Simulation summary

1. InGaZnO4 (amorphous, quench rate = 3 K/ps), O atom (neighbours Ga at 1.77 Å (which has 4 O), Zn at 1.94 Å (4 O), In at 2.15 Å (5 O); 1.8 Å from the defect) at an O vacancy (charge +2; the missing O was bonded to 1 In, 1 Ga and 1 Zn; nearest metals Ga at 2.2 Å, In at 2.3 Å, Zn at 2.3 Å, Zn at 2.7 Å and Zn at 3.2 Å): r2SCAN with half a core hole (remark: such values missed their lab check; a learned potential made the glass) ΔE_onset (O K-edge XAS, relative to the same atom without the defect) -0.33 eV, change in oxygen K-edge X-ray absorption centroid energy from that of the same atom without the defect 0.23 eV
2. amorphous gallium-zinc oxide (1:2 Ga:Zn), O atom (of a hydroxyl; neighbours Ga at 1.94 Å (which has 5 O), Ga at 2.03 Å (6 O), Zn at 2.10 Å (4 O); H at 0.973 Å; 0.97 Å from the defect) at interstitial H (charge +1; as a hydroxyl; nearest metals Ga at 2.5 Å, Zn at 2.6 Å, Zn at 2.7 Å, Ga at 2.8 Å and Zn at 3.0 Å): r2SCAN with a full core hole (remark: such values missed their lab check; a learned potential made the glass; includes a lasting rearrangement of the glass) ΔE_onset (O K-edge XAS, relative to the same atom without the defect) 1.69 eV, change in oxygen K-edge X-ray absorption centroid energy from that of the same atom without the defect 0.64 eV
3. amorphous indium-zinc oxide (1:3 In:Zn), O atom (neighbours Zn at 1.85 Å (which has 3 O), Zn at 1.89 Å (4 O), Zn at 1.89 Å (4 O); 3.74 Å from the defect) at an O vacancy (charge 0; the missing O was bonded to 1 In and 3 Zn; nearest metals Zn at 1.8 Å, Zn at 1.9 Å, In at 2.2 Å, Zn at 2.8 Å and Zn at 3.4 Å): LAK with a full core hole on r2SCAN geometries (remark: such values missed their lab check; a learned potential made the glass) ΔE_onset (O K-edge XAS, relative to the same atom without the defect) -0.16 eV, change in oxygen K-edge X-ray absorption centroid energy from that of the same atom without the defect 0.08 eV
4. amorphous In-Zn oxide (In:Zn = 1:5), O atom (neighbours Zn at 1.98 Å (which has 4 O), Zn at 2.05 Å (4 O), Zn at 2.05 Å (4 O), In at 2.22 Å (5 O); 2.46 Å from the defect) at an O vacancy (charge +2; the missing O was bonded to 1 In and 3 Zn; nearest metals Zn at 2.2 Å, In at 2.3 Å, Zn at 2.3 Å, Zn at 2.5 Å and Zn at 3.3 Å): LAK with a full core hole on r2SCAN geometries (remark: such values missed their lab check; a learned potential made the glass) ΔE_onset (O K-edge XAS, relative to the same atom without the defect) -0.23 eV, change in oxygen K-edge X-ray absorption centroid energy from that of the same atom without the defect -0.29 eV
5. amorphous indium-gallium oxide (3:1 In:Ga), O atom (of a hydroxyl; neighbours In at 2.18 Å (which has 6 O), In at 2.20 Å (5 O), In at 2.33 Å (6 O); H at 0.971 Å; 0.97 Å from the defect) at interstitial H (charge +1; as a hydroxyl; nearest metals In at 2.7 Å, In at 2.7 Å, In at 2.8 Å, Ga at 3.1 Å and In at 3.5 Å): r2SCAN with half a core hole (remark: such values missed their lab check; a learned potential made the glass) ΔE_onset (O K-edge XAS, relative to the same atom without the defect) 2.48 eV, change in oxygen K-edge X-ray absorption centroid energy from that of the same atom without the defect 1.42 eV
6. amorphous indium-zinc oxide (1:1 In:Zn), O atom (of a hydroxyl; neighbours Zn at 2.07 Å (which has 4 O), Zn at 2.07 Å (4 O), Zn at 2.07 Å (4 O); H at 0.987 Å; 0.99 Å from the defect) at interstitial H (charge +1; as a hydroxyl; nearest metals Zn at 2.3 Å, Zn at 2.3 Å, Zn at 2.6 Å, Zn at 2.9 Å and In at 3.0 Å): LAK with a full core hole on r2SCAN geometries (remark: such values missed their lab check; a learned potential made the glass) ΔE_onset (O K-edge XAS, relative to the same atom without the defect) 1.85 eV, change in oxygen K-edge X-ray absorption centroid energy from that of the same atom without the defect 0.96 eV
7. amorphous indium-gallium oxide (1:1 In:Ga), O atom (of a hydroxyl; neighbours In at 2.16 Å (which has 5 O), In at 2.36 Å (6 O); H at 0.976 Å; 0.98 Å from the defect) at interstitial H (charge +1; as a hydroxyl; nearest metals In at 2.6 Å, In at 2.6 Å, In at 3.0 Å, In at 3.4 Å and In at 3.4 Å): r2SCAN with a full core hole (remark: such values missed their lab check; a learned potential made the glass) ΔE_onset (O K-edge XAS, relative to the same atom without the defect) 2.17 eV, change in oxygen K-edge X-ray absorption centroid energy from that of the same atom without the defect 0.61 eV
8. amorphous 1:2:1 indium-gallium-zinc oxide, O atom (neighbours Ga at 1.87 Å (which has 5 O), Ga at 1.88 Å (3 O), In at 2.08 Å (5 O); 2.57 Å from the defect) at an O vacancy (charge 0; the missing O was bonded to 1 In and 2 Ga; nearest metals Ga at 1.6 Å, Ga at 1.6 Å, In at 2.9 Å, Ga at 3.1 Å and Zn at 3.1 Å): LAK with a full core hole on r2SCAN geometries (remark: such values missed their lab check; a learned potential made the glass) ΔE_onset (O K-edge XAS, relative to the same atom without the defect) -0.41 eV, change in oxygen K-edge X-ray absorption centroid energy from that of the same atom without the defect -0.05 eV
9. amorphous indium-zinc oxide (1:2 In:Zn), O atom (neighbours Zn at 1.92 Å (which has 4 O), Zn at 1.94 Å (3 O), Zn at 2.05 Å (4 O), In at 2.14 Å (6 O); 2.52 Å from the defect) at an O vacancy (charge 0; the missing O was bonded to 2 In and 2 Zn; nearest metals Zn at 1.7 Å, In at 1.8 Å, In at 2.1 Å, Zn at 2.9 Å and Zn at 3.5 Å): LAK with a full core hole on r2SCAN geometries (remark: such values missed their lab check; a learned potential made the glass; it may ionize in a larger cell) ΔE_onset (O K-edge XAS, relative to the same atom without the defect) -0.26 eV, change in oxygen K-edge X-ray absorption centroid energy from that of the same atom without the defect -0.23 eV
10. amorphous In-Ga-Zn oxide (In:Ga:Zn = 5:1:6), O atom (neighbours In at 2.03 Å (which has 5 O), In at 2.08 Å (3 O), In at 2.09 Å (5 O); 2.55 Å from the defect) at an O vacancy (charge 0; the missing O was bonded to 3 In; nearest metals In at 1.5 Å, In at 2.2 Å, In at 2.6 Å, In at 3.5 Å and Zn at 3.5 Å): r2SCAN with a full core hole (remark: such values missed their lab check; a learned potential made the glass; includes a lasting rearrangement of the glass) ΔE_onset (O K-edge XAS, relative to the same atom without the defect) -0.43 eV, change in oxygen K-edge X-ray absorption centroid energy from that of the same atom without the defect 0.20 eV
11. amorphous 2:1:2 indium-gallium-zinc oxide, O atom (neighbours Ga at 1.88 Å (which has 4 O), Zn at 1.92 Å (3 O), In at 2.06 Å (4 O); 2.83 Å from the defect) at an O vacancy (charge +2; the missing O was bonded to 2 In and 1 Zn; nearest metals In at 2.2 Å, In at 2.3 Å, Zn at 2.5 Å, Zn at 2.9 Å and Ga at 3.5 Å): r2SCAN with a full core hole (remark: such values missed their lab check; a learned potential made the glass) ΔE_onset (O K-edge XAS, relative to the same atom without the defect) -0.05 eV, change in oxygen K-edge X-ray absorption centroid energy from that of the same atom without the defect -0.07 eV
12. amorphous indium-zinc oxide (5:1 In:Zn), O atom (of a hydroxyl; neighbours In at 2.27 Å (which has 5 O), In at 2.39 Å (6 O), In at 2.43 Å (6 O); H at 0.976 Å; 0.98 Å from the defect) at interstitial H (charge +1; as a hydroxyl; nearest metals In at 2.4 Å, In at 2.5 Å, In at 2.6 Å, In at 2.8 Å and In at 3.3 Å): r2SCAN with half a core hole (remark: such values missed their lab check; a learned potential made the glass) ΔE_onset (O K-edge XAS, relative to the same atom without the defect) 2.01 eV, change in oxygen K-edge X-ray absorption centroid energy from that of the same atom without the defect 1.06 eV
13. amorphous gallium-zinc oxide (5:1 Ga:Zn), O atom (neighbours Ga at 1.77 Å (which has 4 O), Ga at 1.79 Å (4 O); 2.09 Å from the defect) at an O vacancy (charge +2; the missing O was bonded to 3 Ga; nearest metals Ga at 1.6 Å, Ga at 2.2 Å, Ga at 2.6 Å, Ga at 3.3 Å and Ga at 3.4 Å): r2SCAN with a full core hole (remark: such values missed their lab check; a learned potential made the glass; includes a lasting rearrangement of the glass) ΔE_onset (O K-edge XAS, relative to the same atom without the defect) -1.40 eV, change in oxygen K-edge X-ray absorption centroid energy from that of the same atom without the defect -0.29 eV
14. Ga2O3 (amorphous), O atom (of those within 4 Å) whose 1s level changes most at an O vacancy (charge +2): r2SCAN with a full core hole (remark: such values missed their lab check; a learned potential made the glass; some sites aren't minima in HSE06; some sites include a lasting rearrangement of the glass) site-averaged O K-edge onset shift ΔE_onset (39 sites, relative to the same atom in the defect-free cell) -0.01 eV, O K-edge absorption onset shift relative to the same atom without the defect, minimum over 39 sites -2.52 eV, O K-edge absorption onset shift relative to the same atom without the defect, maximum over 39 sites 0.96 eV, site-to-site variation in the shift of the oxygen K-edge onset (1σ, 39 sites) 0.61 eV, per-atom defect-induced shift of the O K-edge onset, averaged over the 34 O sites coordinated by 3 Ga 0.12 eV, per-atom defect-induced shift of the O K-edge onset, averaged over the 3 O sites coordinated by 4 Ga -0.39 eV
15. amorphous 3:1:2 indium-gallium-zinc oxide, O atom (neighbours Ga at 1.88 Å (which has 5 O), Zn at 2.07 Å (5 O), In at 2.08 Å (5 O), Zn at 2.27 Å (5 O); 3.16 Å from the defect) at an O vacancy (charge +2; the missing O was bonded to 3 In; nearest metals In at 2.5 Å, In at 2.6 Å, In at 3.0 Å, Zn at 3.2 Å and Zn at 3.4 Å): r2SCAN with half a core hole (remark: such values missed their lab check; a learned potential made the glass) ΔE_onset (O K-edge XAS, relative to the same atom without the defect) -0.37 eV, change in oxygen K-edge X-ray absorption centroid energy from that of the same atom without the defect 0.58 eV
16. amorphous gallium-zinc oxide (2:1 Ga:Zn), O atom (neighbours Ga at 1.79 Å (which has 4 O), Ga at 1.82 Å (4 O), Zn at 2.10 Å (5 O); 3.01 Å from the defect) at an O vacancy (charge +2; the missing O was bonded to 3 Ga; nearest metals Ga at 2.0 Å, Ga at 2.5 Å, Ga at 3.1 Å, Ga at 3.5 Å and Ga at 3.5 Å): r2SCAN with half a core hole (remark: such values missed their lab check; a learned potential made the glass) ΔE_onset (O K-edge XAS, relative to the same atom without the defect) -0.14 eV, change in oxygen K-edge X-ray absorption centroid energy from that of the same atom without the defect 0.06 eV
17. amorphous gallium-zinc oxide (1:1 Ga:Zn), O atom (neighbours Ga at 1.81 Å (which has 4 O), Ga at 1.83 Å (4 O), Zn at 2.04 Å (4 O); 2.28 Å from the defect) at an O vacancy (charge +2; the missing O was bonded to 1 Ga and 3 Zn; nearest metals Zn at 2.0 Å, Zn at 2.3 Å, Zn at 2.5 Å, Ga at 3.2 Å and Ga at 3.2 Å): r2SCAN with a full core hole (remark: such values missed their lab check; a learned potential made the glass; includes a lasting rearrangement of the glass) ΔE_onset (O K-edge XAS, relative to the same atom without the defect) 0.59 eV, change in oxygen K-edge X-ray absorption centroid energy from that of the same atom without the defect 0.59 eV
18. amorphous In-Ga-Zn oxide (In:Ga:Zn = 1:1:2), O atom (of a hydroxyl; neighbours Zn at 2.05 Å (which has 5 O), Zn at 2.06 Å (4 O), In at 2.37 Å (5 O); H at 0.966 Å; 0.97 Å from the defect) at interstitial H (charge +1; as a hydroxyl; nearest metals Zn at 2.5 Å, Zn at 2.6 Å, In at 2.8 Å, Zn at 2.8 Å and Zn at 2.9 Å): r2SCAN with a full core hole (remark: such values missed their lab check; a learned potential made the glass) ΔE_onset (O K-edge XAS, relative to the same atom without the defect) 1.79 eV, change in oxygen K-edge X-ray absorption centroid energy from that of the same atom without the defect 0.90 eV
19. amorphous 5:1:3 indium-gallium-zinc oxide, O atom (of those within 4 Å) whose 1s level changes most at an O vacancy (charge +2): r2SCAN with half a core hole (remark: such values missed their lab check; a learned potential made the glass; some sites aren't minima in HSE06; some sites include a lasting rearrangement of the glass) site-averaged O K-edge onset shift ΔE_onset (27 sites, relative to the same atom in the defect-free cell) -0.25 eV, O K-edge absorption onset shift relative to the same atom without the defect, minimum over 27 sites -0.98 eV, O K-edge absorption onset shift relative to the same atom without the defect, maximum over 27 sites 0.54 eV, site-to-site variation in the shift of the oxygen K-edge onset (1σ, 27 sites) 0.40 eV, avg. O K-edge XAS ΔE_onset (6 sites bonded to 2 In + 2 Zn, ref. same atom without defect) -0.37 eV, avg. O K-edge XAS ΔE_onset (5 sites bonded to 3 In + 1 Zn, ref. same atom without defect) -0.06 eV
20. amorphous Ga-Zn oxide (Ga:Zn = 1:5), O atom (of a hydroxyl; neighbours Ga at 1.93 Å (which has 4 O), Zn at 2.13 Å (4 O), Zn at 2.19 Å (4 O); H at 0.993 Å; 0.99 Å from the defect) at interstitial H (charge +1; as a hydroxyl; nearest metals Zn at 2.4 Å, Ga at 2.5 Å, Zn at 2.6 Å, Ga at 2.6 Å and Zn at 2.8 Å): r2SCAN with half a core hole (remark: such values missed their lab check; a learned potential made the glass) ΔE_onset (O K-edge XAS, relative to the same atom without the defect) 2.16 eV, change in oxygen K-edge X-ray absorption centroid energy from that of the same atom without the defect 1.13 eV